NaBiHf<sub>2</sub>O<sub>6</sub> in Imm2 (uniaxial strain ε = -1% along [001]) was studied in DFT-HSE06, where its lowest optical-branch frequency at the BZ center (negative for an imaginary mode) equals 32.50 cm^-1. Within DFT-PBEsol, Hf<sub>2</sub>SnSb<sub>3</sub> in P-4m2 (under biaxial strain of +2.25% in the (100) plane, other dimensions fixed) is found to have a lowest optical-branch frequency at the BZ center (negative for an imaginary mode) of 57.08 cm^-1. Hf2Si in I4/mcm (-1.2% biaxial strain in the (001) plane) was studied in DFT-PBEsol, where its lowest optical-branch frequency at the BZ center (negative for an imaginary mode) equals 109.5 cm^-1. Within SevenNet-l3i5 (machine-learned potential), CsVS2 in C2/c (-2% uniaxial strain along [010]) is found to have a lowest optical-branch frequency at the BZ center (negative for an imaginary mode) of 34.43 cm^-1. Mg<sub>3</sub>BeSeTe<sub>3</sub> in Pmm2 was studied in PET-OMAD-S (machine-learned potential), where its lowest optical-branch frequency at the BZ center (negative for an imaginary mode) equals 49.56 cm^-1. Within DFT (LDA), ReO3-type WO<sub>3</sub> is found to have a lowest optical-branch frequency at the BZ center (negative for an imaginary mode) of -240.4 cm^-1. Hf<sub>3</sub>Si<sub>4</sub>C<sub>7</sub> in R3m was studied in DFT-HSE06, where its lowest optical-branch frequency at the BZ center (negative for an imaginary mode) equals -27.24 cm^-1. Within DFT-HSE06, Zn<sub>2</sub>Al in Cmmm is found to have a lowest optical-branch frequency at the BZ center (negative for an imaginary mode) of 85.97 cm^-1. Pb3HgSe4 in P4/mmm was studied in DFT-HSE06, where its lowest optical-branch frequency at the BZ center (negative for an imaginary mode) equals -50.70 cm^-1. Cd<sub>2</sub>SiO<sub>4</sub> in I-42d was studied in DFT-PBEsol, where its lowest optical-branch frequency at the BZ center (negative for an imaginary mode) equals 66.57 cm^-1. Within DFT-PBEsol, Mg2CuAlSe4 in I-42m (+1.5% biaxial strain in the (100) plane) is found to have a lowest optical-branch frequency at the BZ center (negative for an imaginary mode) of 63.37 cm^-1. Si<sub>3</sub>Te<sub>4</sub> in R-3m was studied in r2SCAN+rVV10, where its lowest optical-branch frequency at the BZ center (negative for an imaginary mode) equals 37.63 cm^-1. Within r2SCAN+D3(BJ)-ATM, FrLuSe<sub>2</sub> in R-3m is found to have a lowest optical-branch frequency at the BZ center (negative for an imaginary mode) of 45.17 cm^-1, an average high-frequency dielectric constant of 5.345, a polarization-averaged long-wavelength refractive index of 2.312 and an optical anisotropy Δn (n<sub>e</sub> − n<sub>o</sub>) of -0.116. Within DFT-r2SCAN, CsGeSbCl<sub>6</sub> in P312 (with the lattice vectors of CsGeSbBr<sub>6</sub>) is found to have a lowest optical-branch frequency at the BZ center (negative for an imaginary mode) of -142.9 cm^-1, an average high-frequency dielectric constant of 2.890, a polarization-averaged long-wavelength refractive index of 1.700 and an optical anisotropy Δn (n<sub>e</sub> − n<sub>o</sub>) of -0.252. Within DFT-r2SCAN, SrLaIr in P3m1 is found to have a lowest optical-branch frequency at the BZ center (negative for an imaginary mode) of 78.73 cm^-1, an ab-plane electron-phonon resistivity at 300 K of 44.59 uOhm cm, a ρ<sub>ph</sub>(300 K) along c of 41.49 uOhm cm, an electron-phonon mass enhancement parameter λ of 0.223 and an electronic MFP λ<sub>e</sub> (T = 300 K) of 9.194 nm. Al<sub>3</sub>As<sub>2</sub>Bi in Imm2 was studied in DFT-PBEsol, where its lowest optical-branch frequency at the BZ center (negative for an imaginary mode) equals 52.90 cm^-1. InYAl4 in P-3m1 was studied in DFT-PBEsol, where its lowest optical-branch frequency at the BZ center (negative for an imaginary mode) equals 51.27 cm^-1. Within DFT-r2SCAN, Bi<sub>3</sub>SbO<sub>2</sub>Se<sub>4</sub> in Cm is found to have a lowest optical-branch frequency at the BZ center (negative for an imaginary mode) of 26.24 cm^-1, an average high-frequency dielectric constant of 11.92 and a polarization-averaged long-wavelength refractive index of 3.453. Pt<sub>4</sub>Si in I4/m was studied in DFT-r2SCAN, where its lowest optical-branch frequency at the BZ center (negative for an imaginary mode) equals -171.0 cm^-1. Within DFT-HSE06, CaTiPt<sub>2</sub>Al in I-4m2 is found to have a lowest optical-branch frequency at the BZ center (negative for an imaginary mode) of 106.0 cm^-1. HfOsIrAl in F-43m was studied in DFT-r2SCAN, where its lowest optical-branch frequency at the BZ center (negative for an imaginary mode) equals 177.6 cm^-1, its mean phonon thermal conductivity κ<sub>ph</sub> at a temperature of 300 K equals 26.12 W/(m·K) and its mean phonon thermal conductivity κ<sub>ph</sub> at 300 K, excluding phonon-isotope scattering equals 26.70 W/(m·K). Within MACE-MPA-0+D3(BJ) (machine-learned potential), Cd<sub>4</sub>SnS<sub>5</sub> in Imm2 is found to have a lowest optical-branch frequency at the BZ center (negative for an imaginary mode) of 21.84 cm^-1. LiLaScCd in F-43m was studied in DFT-r2SCAN, where its lowest optical-branch frequency at the BZ center (negative for an imaginary mode) equals 101.0 cm^-1. Within DFT-PBEsol, RbMgCl3 in Pm-3m (-0.5% biaxial strain in the (110) plane) is found to have a lowest optical-branch frequency at the BZ center (negative for an imaginary mode) of 66.75 cm^-1, an average high-frequency dielectric constant of 2.922 and a polarization-averaged long-wavelength refractive index of 1.709. SbSBr in C2/m (at 2 GPa) was studied in rVV10, where its lowest optical-branch frequency at the BZ center (negative for an imaginary mode) equals 53.07 cm^-1. AlB<sub>6</sub>N<sub>4</sub>P<sub>3</sub> in R3m was studied in DFT-PBEsol, where its lowest optical-branch frequency at the BZ center (negative for an imaginary mode) equals 97.56 cm^-1. Hf3ZrO in Pm-3m was studied in DFT-r2SCAN, where its lowest optical-branch frequency at the BZ center (negative for an imaginary mode) equals 114.8 cm^-1, its electron-phonon mass enhancement parameter λ equals 0.378 and its electronic MFP λ<sub>e</sub> (T = 300 K) equals 6.215 nm. MgGeP<sub>2</sub>O<sub>8</sub> in C2/m (uniaxial strain ε = +1% along [001]) was studied in DFT-PBEsol, where its lowest optical-branch frequency at the BZ center (negative for an imaginary mode) equals 137.1 cm^-1, its average high-frequency dielectric constant equals 3.107 and its polarization-averaged long-wavelength refractive index equals 1.763. Within DFT (LDA), RuPt in P4/mmm (shear strain of +3.6% between the [100] and [001] directions) is found to have a lowest optical-branch frequency at the BZ center (negative for an imaginary mode) of 154.8 cm^-1. In<sub>2</sub>Al<sub>2</sub>N<sub>3</sub>As in Cm (with the lattice vectors of In<sub>2</sub>Al<sub>2</sub>N<sub>3</sub>P) was studied in DFT-r2SCAN, where its lowest optical-branch frequency at the BZ center (negative for an imaginary mode) equals 81.72 cm^-1. Within PET-OMat-S (machine-learned potential), CoNi<sub>2</sub>Pd in R-3m is found to have a lowest optical-branch frequency at the BZ center (negative for an imaginary mode) of 78.15 cm^-1. TaW3Mo4 in Pmmm (+1.5% biaxial strain in the (100) plane, other dimensions held) was studied in EAM (force field), where its lowest optical-branch frequency at the BZ center (negative for an imaginary mode) equals 90.53 cm^-1.